| Formula | Space group | Method | Result |
|---|---|---|---|
| Ru$_{2}$CeBa$_{3}$O$_{9}$ | P6$_{3}$/mmc | r2SCAN meta-GGA | mean Bader atomic volume of barium 22.9 Å³; mean Bader atomic volume of cerium 14.9 Å³; mean Bader atomic volume of ruthenium 10.3 Å³; mean Bader atomic volume of oxygen 13.0 Å³ |
| Pd$_{2}$NiCo | P4/mmm | r2SCAN meta-GGA | mean Bader atomic volume of cobalt 10.8 Å³; mean Bader atomic volume of nickel 11.0 Å³; mean Bader atomic volume of palladium 15.1 Å³ |